Simulation summary

amorphous Si3N4 with 4.3 NH2 and 4.3 NH per nm², carrying the product of Mo(C6H6)2 → Mo(C6H6)* + C6H6, reaction Mo(C6H6)* + H2 → MoH(C6H6)* + H* (with that H on an atom that held the fragment, with further changes of bonds), 1.16 nm² supercell by HSE06-D3(BJ)//r2SCAN+rVV10 (remark: not checked against measurements; a lower path may exist; its edge-sharing tetrahedra may be unusually reactive; one patch of a glass that a learned potential made; the precursor's own reaction is doubtful; the slab has a lower form) => energy of the transition state with respect to the separated reactants 1.39 eV
clean (110) facet of Mo, reaction Ru(EtCp)2 → Ru(EtCp)* + EtCp* (Ru(EtCp)2 = bis(ethylcyclopentadienyl)ruthenium) at a full inhibitor layer of acetic acid (bound by AcOH → C2H3O* + O* + ½ H2; 3.9 per nm²), 1.54 nm² supercell by optB88-vdW//r2SCAN+rVV10 (remark: not checked against measurements; from a constrained structure, not a true saddle; the top may be a constrained point on the way into the layer) => energy of the transition state with respect to the separated reactants 1.46 eV, transition-state energy difference between the inhibited and uninhibited surfaces (inhibited − uninhibited, each at its best site) 3.64 eV
a-Al₂O₃ with 7.2 F/nm², reaction F* + MoOCl4 → Cl* + MoOFCl3, 1.11 nm² supercell by rev-vdW-DF2//r2SCAN+rVV10 (remark: r2SCAN+rVV10 missed its lab check on barriers; a lower path may exist; one patch of a glass that a learned potential made; the slab has a lower form) => energy of the transition state with respect to the separated reactants -0.01 eV
clean (110) facet of W, reaction AlCl3 → AlCl2* + Cl* at a full inhibitor layer of aniline (bound by aniline → C6H6N* + ½ H2; 2.0 per nm²), less one molecule per cell,, 1.48 nm² supercell by optB88-vdW//r2SCAN+rVV10 (remark: not checked against measurements) => energy of the transition state with respect to the separated reactants -2.81 eV, ΔE‡ (from the adsorbed state) 0.02 eV, energy change of reaction from isolated reactants to adsorbed products -3.02 eV
amorphous SiO2 with 4.1 OH per nm², reaction O-H* + MoO2Cl2 → O-MoO2Cl* + HCl at a full inhibitor layer of aniline (bound by aniline + OH* → C6H6N* + H2O; 3.4 per nm²), 1.45 nm² cell by ωB97M-V//r2SCAN+rVV10 (remark: not checked against measurements; one patch of a glass that a learned potential made; the slab has a lower form) => energy of the transition state with respect to the separated reactants 1.02 eV, ΔE‡ (from the adsorbed state) 1.65 eV, energy change of reaction from isolated reactants to adsorbed products -0.24 eV, reaction energy including product desorption, relative to the separated reactants 0.08 eV
amorphous HfO₂ surface with an OH density of 6.7 nm⁻², reaction O-[C4H12NSi]* + HfCp(NMe2)3 → O-Hf(C5H5)(NMe2)2* + [C4H12NSi]NMe2 (HfCp(NMe2)3 = (cyclopentadienyl)tris(dimethylamido)hafnium) at a full inhibitor layer of bis(dimethylamino)dimethylsilane (bound by SiMe2(NMe2)2 + H* → SiC4H12N* + C2H7N; 1.7 per nm²), 1.19 nm² supercell by HSE06-D3(BJ)//r2SCAN+rVV10 (remark: not checked against measurements; a higher saddle may lie on the way; an unconfirmed saddle; one patch of a glass that a learned potential made; other bonds change too) => energy of the transition state with respect to the separated reactants 1.30 eV, ΔE‡ (from the adsorbed state) 2.19 eV
clean (111) facet of Cu, reaction RuO4 → RuO3* + O* at a full inhibitor layer of benzenethiol (bound by PhSH → C6H5S* + ½ H2; 5.4 per nm²), 1.48 nm² supercell by r2SCAN+rVV10 (remark: not checked against measurements; the top may be a constrained point on the way into the layer) => energy of the transition state with respect to the separated reactants 2.60 eV, transition-state energy difference between the inhibited and uninhibited surfaces (inhibited − uninhibited, each at its best site) 5.41 eV
amorphous TiO₂ surface with an OH density of 4.1 nm⁻², reaction O-[C5H13O2Si]* + Hf(NMe2)4 → O-Hf(NMe2)3* + [C5H13O2Si]NMe2 (Hf(NMe2)4 = tetrakis(dimethylamido)hafnium) at a full inhibitor layer of trimethoxy(propyl)silane (bound by Si(nPr)(OMe)3 + H* → SiC5H13O2* + CH4O; 2.0 per nm²), 1.46 nm² supercell by HSE06-D3(BJ)//r2SCAN+rVV10 (remark: not checked against measurements; from a constrained structure, not a true saddle; one patch of a glass that a learned potential made) => energy of the transition state with respect to the separated reactants 0.08 eV, ΔE‡ (from the adsorbed state) 1.04 eV
bare Ru(0001), reaction MoO2Cl2 → MoO2Cl* + Cl* at a full inhibitor layer of butylphosphonic acid (bound by BuPO3H2 → PC4H10O3* + ½ H2; 5.7 per nm²), 1.57 nm² cell by r2SCAN+rVV10 (remark: not checked against measurements; an inhibitor lifts off the surface, over an unknown barrier; includes a rearrangement of the surface; the inhibitors move aside, over an unknown barrier; the reference layer relaxed to a lower form; the top may be a constrained point on the way into the layer) => energy of the transition state with respect to the separated reactants -0.39 eV
native copper oxide modeled as Cu₂O(100) with 5.6 bridging OH nm⁻², reaction O-H* + Hf(NMe2)4 → O-Hf(NMe2)3* + HNMe2 (Hf(NMe2)4 = tetrakis(dimethylamido)hafnium) at a full inhibitor layer of acetylacetone (enol) (bound by Hacac + OH* → C5H7O2* + H2O; 2.8 per nm²), 1.43 nm² supercell by r2SCAN+rVV10 (remark: not checked against measurements) => energy of the transition state with respect to the separated reactants 1.47 eV, ΔE‡ (from the adsorbed state) 2.09 eV, energy change of reaction from isolated reactants to adsorbed products 0.68 eV, reaction energy including product desorption, relative to the separated reactants 0.79 eV
clean TiN(100) surface, reaction RuO4 → RuO3* + O* at a full inhibitor layer of thiophene (bound by thiophene → C4H3S* + ½ H2; 3.9 per nm²), less one molecule per cell,, 1.78 nm² supercell by optB88-vdW//r2SCAN+rVV10 (remark: not checked against measurements; an unconfirmed saddle; its electronic state is in doubt; other bonds change too) => energy of the transition state with respect to the separated reactants -5.43 eV, transition-state energy difference between the inhibited and uninhibited surfaces (inhibited − uninhibited, each at its best site) 0.64 eV
clean (0001) facet of Co, reaction [C2H5O]* + MoO2Cl2 → Cl* + [C2H5O]MoO2Cl at a full inhibitor layer of ethanol (bound by EtOH → C2H5O* + ½ H2; 5.4 per nm²), 1.47 nm² supercell by optB88-vdW//r2SCAN+rVV10 (remark: not checked against measurements; the top may be a constrained point on the way into the layer) => energy of the transition state with respect to the separated reactants -0.30 eV
amorphous phase of Si₂N₂O, reaction Si-O + NH3 → Si-NH2 + H-O of one molecule with one Si-O bond, scission of one 1.63 Å bond chosen for its low-lying transition state, with 3 O and 1 N around the attacked silicon and 2 Si subtending 120° at the leaving oxygen by r2SCAN+rVV10 (remark: barely checked against measurements; a learned potential made the glass; probably about 0.2 eV too low, to judge by coupled cluster on molecules; the attacked bond doesn't fully break) => energy of the activated complex relative to the free gas and the bare glass 0.25 eV, Ea (from the molecule's lowest state next to the bond) 1.28 eV
phosphosilicate glass with one P to eight Si (modelled as Si32P4O74), reaction Si-O + HBr → Si-Br + H-O of one molecule with one Si-O bond, at one 1.63 Å bond picked for a low product, with the attacked Si bonded to 4 O, and the leaving O to 2 Si at an angle of 137° to the bond by PBE0-D3(BJ) on r2SCAN+rVV10 geometries (remark: barely checked against measurements; the glass is a bond-switching model; probably about 0.2 eV too low, to judge by coupled cluster on molecules) => energy of the activated complex relative to the free gas and the bare glass 2.21 eV, Ea (from the molecule's lowest state next to the bond) 2.68 eV
hydrogenated amorphous silicon carbonitride (a-SiCN:H, 39 at.% H, Si₃₆N₂₂C₂₈H₅₄ cell), reaction Si-CH3 + H2 → Si-H + CH4 of one molecule with one Si-CH3 bond, one bond selected for low ETS, r = 1.86 Å, θ(Si–C–X) = 109°/112°/113°, nearest neighbors of attacked Si: 3 N and 1 C, of leaving C: 3 H and 1 Si by PBE0-D3(BJ) on r2SCAN+rVV10 geometries (remark: barely checked against measurements; the glass is a bond-switching model; other bonds change too; probably about 0.2 eV too low, to judge by coupled cluster on molecules) => energy of the activated complex relative to the free gas and the bare glass 2.57 eV, Ea (from the molecule's lowest state next to the bond) 2.69 eV
monoclinic ZrO₂(-111), hydroxylated (4.5 bridging OH per nm²), reaction [C4H10O3P]H* + Hf(NMe2)4 → [C4H10O3P]Hf(NMe2)3* + HNMe2 (Hf(NMe2)4 = tetrakis(dimethylamido)hafnium) at a full inhibitor layer of butylphosphonic acid (bound by BuPO3H2 + OH* → PC4H10O3* + H2O; 4.5 per nm²), 1.33 nm² supercell by HSE06-D3(BJ)//r2SCAN+rVV10 (remark: not checked against measurements; an unconfirmed saddle; the reference layer relaxed to a lower form) => energy of the transition state with respect to the separated reactants -0.29 eV, ΔE‡ (from the adsorbed state) 0.45 eV